Within HSE06 on r²SCAN geometries, an O atom (neighbours Ga at 1.89 Å (which has 4 O), Zn at 1.91 Å (3 O), Ga at 2.03 Å (3 O); 2.69 Å from the defect) at an O vacancy (charge 0; the missing O was bonded to 2 Ga and 1 Zn; nearest metals Ga at 1.5 Å, Ga at 1.7 Å, Zn at 2.6 Å, Zn at 3.2 Å and Ga at 3.6 Å) in amorphous Ga-Zn oxide (Ga:Zn = 2:1) (remark: such values missed their lab check; a learned potential made the glass) is found to have a nuclear quadrupole coupling constant C_Q of ¹⁷O of 7.01 MHz and an EFG asymmetry parameter η of 0.81.
An O atom (bonded to 2 Ga and 1 Zn; to 1 Ga and 2 Zn without the defect; 3.66 Å from the defect) at an O vacancy (charge +2; the missing O was bonded to 4 Zn; nearest metals Zn at 2.3 Å, Zn at 2.5 Å, Zn at 2.7 Å, Zn at 2.7 Å and Ga at 3.3 Å) in gallium zinc oxide (amorphous, 1 Ga per 1 Zn) was studied in DFT (r2SCAN) (remark: such values missed their lab check; a learned potential made the glass), where its nuclear quadrupole coupling constant C_Q of ¹⁷O equals 3.92 MHz and its EFG asymmetry parameter η equals 0.35.
An O atom (bonded to 2 In and 2 Ga; 3.46 Å from the defect) at interstitial H (charge -1; as a hydroxyl; nearest metals Ga at 2.7 Å, Ga at 2.7 Å, In at 2.8 Å, In at 2.8 Å and Ga at 3.2 Å) in indium gallium oxide (amorphous, 3 In per 1 Ga) was studied in LAK on r²SCAN geometries (remark: such values missed their lab check; a learned potential made the glass; metals trap two of the electrons, and in HSE06 such forms are almost never as stable as charge +1; includes a lasting rearrangement of the glass), where its nuclear quadrupole coupling constant C_Q of ¹⁷O equals -2.92 MHz.
An O atom (bonded to 2 In and 2 Zn; 3.44 Å from the defect) at interstitial H (charge +1; as a hydroxyl; nearest metals Zn at 2.6 Å, In at 2.6 Å, Ga at 2.6 Å, In at 2.7 Å and Zn at 2.8 Å) in amorphous InGaZnO4 was studied in HSE06 on r²SCAN geometries (remark: such values missed their lab check; a learned potential made the glass; includes a lasting rearrangement of the glass; the sign means little, as η is near 1), where its nuclear quadrupole coupling constant C_Q of ¹⁷O equals -3.37 MHz.
An O atom (bonded to 3 Ga at 1.87 to 1.98 Å) in a-InGaZnO (In:Ga:Zn = 1:4:1) (pristine, quenched model 4) was studied in HSE06 on r²SCAN geometries (remark: such values missed their lab check; a learned potential made the glass), where its nuclear quadrupole coupling constant C_Q of ¹⁷O equals 6.04 MHz.
Within DFT (r2SCAN), an O atom (bonded to 1 In, 1 Ga and 1 Zn; 3.08 Å from the defect) at an O vacancy (charge 0; the missing O was bonded to 1 In, 1 Ga and 1 Zn; nearest metals Ga at 1.7 Å, Zn at 1.7 Å, In at 2.2 Å, In at 3.0 Å and Zn at 3.3 Å) in a-InGaZnO (In:Ga:Zn = 2:1:3) (remark: such values missed their lab check; a learned potential made the glass; the sign means little, as η is near 1) is found to have a nuclear quadrupole coupling constant C_Q of ¹⁷O of 5.44 MHz and an EFG asymmetry parameter η of 0.93.
An O atom (bonded to 3 Ga; 3.18 Å from the defect) at an O vacancy (charge +2; the missing O was bonded to 3 Ga; nearest metals Ga at 1.9 Å, Ga at 2.2 Å, Ga at 2.3 Å, Ga at 3.0 Å and Ga at 3.5 Å) in gallium zinc oxide (amorphous, 5 Ga per 1 Zn) was studied in LAK on r²SCAN geometries (remark: such values missed their lab check; a learned potential made the glass), where its nuclear quadrupole coupling constant C_Q of ¹⁷O equals 5.85 MHz.
Within DFT (r2SCAN), an O atom (bonded to 3 Ga at 1.83 to 1.92 Å) in indium gallium oxide (amorphous, 1 In per 2 Ga) (pristine, quenched model 5) (remark: such values missed their lab check; a learned potential made the glass) is found to have a nuclear quadrupole coupling constant C_Q of ¹⁷O of 4.93 MHz and an EFG asymmetry parameter η of 0.78.
An O atom (bonded to 1 In and 2 Ga; 2.72 Å from the defect) at an O vacancy holding two H (charge 0; as two H on metals; the missing O was bonded to 2 In and 1 Ga; nearest metals Ga at 1.7 Å, In at 2.2 Å, In at 2.2 Å, In at 3.6 Å and Ga at 3.7 Å) in amorphous In-Ga oxide (In:Ga = 1:1) was studied in HSE06 on r²SCAN geometries (remark: such values missed their lab check; a learned potential made the glass), where its nuclear quadrupole coupling constant C_Q of ¹⁷O equals 5.00 MHz.
An O atom (bonded to 1 In and 2 Ga; 3.85 Å from the defect) at an O vacancy holding one H (charge -1; as H on metal; the missing O was bonded to 1 In and 2 Ga; nearest metals Ga at 1.6 Å, In at 1.7 Å, Ga at 2.2 Å, Ga at 3.3 Å and In at 3.4 Å) in indium gallium oxide (amorphous, 1 In per 5 Ga) was studied in LAK on r²SCAN geometries (remark: such values missed their lab check; a learned potential made the glass; metals trap two of the electrons, and in HSE06 such forms are almost never as stable as charge +1; includes a lasting rearrangement of the glass), where its nuclear quadrupole coupling constant C_Q of ¹⁷O equals 5.10 MHz.
An O atom (bonded to 2 In and 1 Ga; 3.02 Å from the defect) at an O vacancy (charge +2; the missing O was bonded to 3 In; nearest metals In at 2.3 Å, In at 2.6 Å, Ga at 2.9 Å, In at 3.3 Å and Ga at 3.4 Å) in indium gallium oxide (amorphous, 2 In per 1 Ga) was studied in DFT (r2SCAN) (remark: such values missed their lab check; a learned potential made the glass), where its nuclear quadrupole coupling constant C_Q of ¹⁷O equals 4.39 MHz and its EFG asymmetry parameter η equals 0.52.
An O atom (bonded to 1 In, 2 Ga and 1 Zn; 2.12 Å from the defect) at interstitial H (charge +1; as a hydroxyl; nearest metals In at 2.5 Å, In at 2.5 Å, Ga at 2.5 Å, Ga at 2.5 Å and In at 2.9 Å) in a-InGaZnO (In:Ga:Zn = 2:1:1) was studied in LAK on r²SCAN geometries (remark: such values missed their lab check; a learned potential made the glass), where its nuclear quadrupole coupling constant C_Q of ¹⁷O equals 2.49 MHz.
An O atom (bonded to 3 In and 1 Zn; 3.90 Å from the defect) at an O vacancy (charge +2; the missing O was bonded to 2 In and 2 Zn; nearest metals In at 2.0 Å, In at 2.2 Å, Zn at 2.6 Å, Zn at 2.9 Å and Zn at 3.1 Å) in a-InGaZnO (In:Ga:Zn = 3:1:1) was studied in LAK on r²SCAN geometries (remark: such values missed their lab check; a learned potential made the glass; includes a lasting rearrangement of the glass), where its nuclear quadrupole coupling constant C_Q of ¹⁷O equals 2.95 MHz.
Within DFT (r2SCAN), an O atom (bonded to 1 In and 2 Ga at 1.83 to 2.11 Å) in a-InGaZnO (In:Ga:Zn = 3:2:1) (pristine, quenched model 5) (remark: such values missed their lab check; a learned potential made the glass) is found to have a nuclear quadrupole coupling constant C_Q of ¹⁷O of 4.85 MHz and an EFG asymmetry parameter η of 0.47.
An O atom (bonded to 1 Ga and 3 Zn; 3.95 Å from the defect) at interstitial H (charge -1; as H on metal; nearest metals Zn at 1.6 Å, Zn at 1.7 Å, Zn at 2.7 Å, Zn at 2.9 Å and Zn at 3.0 Å) in gallium zinc oxide (amorphous, 1 Ga per 5 Zn) was studied in LAK on r²SCAN geometries (remark: such values missed their lab check; a learned potential made the glass; usually not the lowest form at this charge; includes a lasting rearrangement of the glass), where its nuclear quadrupole coupling constant C_Q of ¹⁷O equals -3.12 MHz.
Within HSE06 on r²SCAN geometries, an O atom (bonded to 2 In and 2 Zn; 3.25 Å from the defect) at interstitial H (charge -1; as a hydroxyl; nearest metals Zn at 2.4 Å, Zn at 2.5 Å, Zn at 2.8 Å, Zn at 2.8 Å and Zn at 2.8 Å) in amorphous In-Zn oxide (In:Zn = 1:1) (remark: such values missed their lab check; a learned potential made the glass; it may ionize in a larger cell; metals trap two of the electrons, and in HSE06 such forms are almost never as stable as charge +1) is found to have a nuclear quadrupole coupling constant C_Q of ¹⁷O of 2.56 MHz.